First-principles data

Formula	Case	Functional	Remark	Core-level C 1s binding-energy shift (relative to C bonded to H and 2 C in gaseous SiPh(OMe)3, a mean over 2 such atoms) [eV]
amorphous SiO2 with 4.1 OH per nm²	C atom (in C7H9O2Si; bonded to H and 2 C; one of 5 alike) of the adsorbed product of the step O-SiPh(OMe)2* + H2O → O-SiPh(OH)(OMe)* + MeOH (earlier: SiPh(OMe)3 binds at O-H and loses OMe as MeOH), coverage 0.69 per nm²	PBEsol ΔSCF on r2SCAN+rVV10 geometries	not checked against measurements; one small patch, and a learned potential made the glass; the surface is metastable, as it has a lower form; the product may have lower forms	-0.38